Computed values

HSE06 run on O66.67Zr33.33 glass, platinum in an interstitial position, ⟨…⟩ over sites (remark: this method missed its lab check; a learned potential made the glass; often inside a band) finished: unrelaxed charge transition level from E_VBM, +3 → +4 in the +3 geometry = -0.43 eV, vertical transition level (+3 → +4), depth below the conduction band minimum = 5.63 eV, unrelaxed charge transition level from E_VBM, +2 → +3 in the +2 geometry = -0.02 eV, vertical transition level (+2 → +3), depth below the conduction band minimum = 5.22 eV
r2SCAN+rVV10 and r2SCAN run on Sr4BiAsO (I4mm) finished: polaron mass for holes = 0.65 mₑ
HSE06 + spin-orbit coupling run on Sr2ZnSi2O7 (P-42_1m, No. 113), hole-type charge carriers finished: maximum power factor per unit relaxation time (PF/τ) at 300 K = 6.7 ×10¹⁰ W/(m K² s), maximum power factor per unit relaxation time (PF/τ) at 600 K = 15 ×10¹⁰ W/(m K² s), maximum power factor per unit relaxation time (PF/τ) at 900 K = 19 ×10¹⁰ W/(m K² s)
r2SCAN + spin-orbit coupling run on WMo2Br12 (P-31m) finished: magnetocrystalline anisotropy K = 0.022 MJ/m³, magnetic anisotropy energy (MAE) = 0.030 meV per magnetic atom
r2SCAN run on LiPr2(CN2)2F3 (C2/c, No. 15), neutral missing praseodymium atom, under praseodymium-rich conditions finished: ΔE_f = 12.11 eV
r2SCAN+rVV10 run on KAuI6 (P-1, No. 2) finished: Au NQCC (absolute value) = 177 MHz, highest Au NQR frequency = 91.7 MHz
r2SCAN+U shifted to the HSE06 gap run on HgCrF6 (P-1, No. 2) finished: energy at which direct absorption first reaches 1 per micrometre = 3.02 eV, calculated E_onset − E_g = 0.10 eV, energy at which direct absorption first reaches 10 per micrometre = 3.28 eV, absorption coefficient at 589 nm from direct transitions = 0.00 per μm, limiting efficiency of a 0.5-micrometre-thick solar cell based on the direct absorption spectrum = 3.2 %
r2SCAN + spin-orbit coupling run on Zr6Fe2Pt (Immm, No. 71) finished: magnetocrystalline anisotropy K = 0.084 MJ/m³, magnetic anisotropy energy (MAE) = 0.091 meV per magnetic atom
r2SCAN run on KBeP3O9 (P2_12_12_1, No. 19), at 300 kelvin finished: median heat-carrier speed = 1.9 km s⁻¹
r2SCAN + spin-orbit coupling run on Co6GaB2 (Immm) finished: magnetocrystalline anisotropy K = 0.25 MJ/m³, magnetic anisotropy energy (MAE) = 0.022 meV per magnetic atom, μ₀H_K = 0.63 T, magnetic hardness parameter κ = 0.56, theoretical (BH)_max = 198 kJ/m³
r2SCAN+rVV10 run on Au(001) coating on orthorhombic perovskite-structured LaGaO3(010) (remark: this method failed a lab check: a work of adhesion's change between two substrates) finished: interfacial work of separation = 0.73 J/m^2, metal–substrate work of adhesion W_a (not exceeding 2σ_metal) = 0.73 J/m^2, equilibrium wetting angle θ_eq = 121 °
r2SCAN+rVV10 run on SrHgBr4 (I41/a) finished: principal component of the electric field gradient at the mercury site = 9.97 ×10²¹ V/m², mercury electric field gradient (EFG) asymmetry parameter = 0.00